Simulation summary

formula, symmetry, system, method, remark, result
AuAlSSe, No. 24, in the unit cell of AgAlSSe, HSE06, -, calculated band-gap energy 1.54 eV
Nb2Os, P-3m1, -, vdW-DF-cx+SOC, -, "near-Fermi-level density of states (DOS, window half-width ≈ 0.2 eV) 0.447 states/eV per atom"
Sc2Se, P63mc, -, LDA, -, "near-Fermi-level density of states (DOS, window half-width ≈ 0.2 eV) 0.958 states/eV per atom"
Mg2TiAl, P4/mmm, -, r2SCAN, -, electron-phonon resistivity at 300 K 14.7 uOhm cm
In2AlSb3, No. 36, -, r2SCAN, -, calculated band-gap energy 0.68 eV
In2BNP2, No. 8, -, PET-OMat-S (machine-learned potential), without LO-TO splitting, ω_max(Γ) 910 1/cm
AgZnVS4, No. 82, -, PBEsol+DMFT, -, maximum long-time d-shell magnetic moment in the paramagnetic phase 0.032 Bohr magnetons; largest unscreened (instantaneous) d-shell local moment 1.717 Bohr magnetons
ZrIrBi, No. 216, in the unit cell of ZrIrSb, r2SCAN, -, calculated Eg^dir 0.998 eV
Cs2PtI2Br2, No. 25, -, PBEsol, -, lowest optical-branch frequency at the BZ center (negative for an imaginary mode) 44.98 1/cm; mean high-frequency relative permittivity 3.232; mean long-wavelength refractive index 1.798
Cd6Ga2N, No. 225, in the unit cell of Mg6Ga2N, LDA, -, "near-Fermi-level density of states (DOS, window half-width ≈ 0.2 eV) 0.334 states/eV per atom"
MgTi2Rh3, No. 123, -, PET-OMat-S (machine-learned potential), -, lowest optical-branch frequency at the BZ center (negative for an imaginary mode) 94.41 1/cm
SrIrZn2, R3m, -1.5% biaxial strain in the (0001) plane, SG4, -, "near-Fermi-level density of states (DOS, window half-width ≈ 0.2 eV) 0.462 states/eV per atom; ⟨vF⟩ 4.168 10⁵ m/s; strain energy 7.632 meV/atom; mean biaxial stress (tension positive) -3.553 GPa"